{"compound": "rhombohedral NaAlC2O6", "space_group": "R-3c", "method": "r2SCAN meta-GGA", "shear modulus G [GPa]": 44, "Young's modulus [GPa]": 112}
{"compound": "hexagonal RhThSb", "space_group": "P63mc", "method": "r2SCAN meta-GGA", "net magnetization [μB/atom]": 0.0}